[r²SCAN] Sc4GeSiN2 (P-6m2): real part of the dielectric constant at a wavelength of 633 nm = -0.14, imaginary part of the dielectric constant at a wavelength of 633 nm = 15
[r²SCAN] CaMgCu10 (Pmmm): real part of the dielectric constant at a wavelength of 633 nm = -13, imaginary part of the dielectric constant at a wavelength of 633 nm = 10
[r²SCAN] Hf2PdSb (P21/m): real part of the dielectric constant at a wavelength of 633 nm = 5.3, imaginary part of the dielectric constant at a wavelength of 633 nm = 15
[r²SCAN] ZrTi (Pmc21): real part of the dielectric constant at a wavelength of 633 nm = -1.5, imaginary part of the dielectric constant at a wavelength of 633 nm = 27
[r²SCAN] Zr2CuAl5 (Pbam): real part of the dielectric constant at a wavelength of 633 nm = 7.7, imaginary part of the dielectric constant at a wavelength of 633 nm = 19
[r²SCAN] Er5Si3C (P63/mcm): real part of the dielectric constant at a wavelength of 633 nm = 6.6, imaginary part of the dielectric constant at a wavelength of 633 nm = 13
[r²SCAN] LaSc2Ga6 (P6/mmm): real part of the dielectric constant at a wavelength of 633 nm = 2.7, imaginary part of the dielectric constant at a wavelength of 633 nm = 20
[r²SCAN] HfNi4Si2 (P42/mnm): real part of the dielectric constant at a wavelength of 633 nm = -6.8, imaginary part of the dielectric constant at a wavelength of 633 nm = 17
[r²SCAN] Ti3Au4Al (I4/mmm): real part of the dielectric constant at a wavelength of 633 nm = -2.0, imaginary part of the dielectric constant at a wavelength of 633 nm = 17
[r²SCAN] RhIrGa2 (P4/mmm): real part of the dielectric constant at a wavelength of 633 nm = 4.6, imaginary part of the dielectric constant at a wavelength of 633 nm = 16
[r²SCAN] Nb5AlP2 (I4/mcm): real part of the dielectric constant at a wavelength of 633 nm = 0.44, imaginary part of the dielectric constant at a wavelength of 633 nm = 24
[r²SCAN] Y2Cu6Al (P-3m1): real part of the dielectric constant at a wavelength of 633 nm = -14, imaginary part of the dielectric constant at a wavelength of 633 nm = 13
[r²SCAN] Sc2RuB6 (Pbam): real part of the dielectric constant at a wavelength of 633 nm = 11, imaginary part of the dielectric constant at a wavelength of 633 nm = 20
[r2SCAN+rVV10] Tl4TeSe2 (Cmcm): real part of the dielectric constant at a wavelength of 633 nm = 5.7, imaginary part of the dielectric constant at a wavelength of 633 nm = 9.5
[r²SCAN] Zr3Ni2Si4 (C2/m): real part of the dielectric constant at a wavelength of 633 nm = 3.9, imaginary part of the dielectric constant at a wavelength of 633 nm = 21
[r²SCAN] Sr2Rh3CuGa4 (P-4m2): real part of the dielectric constant at a wavelength of 633 nm = -7.8, imaginary part of the dielectric constant at a wavelength of 633 nm = 14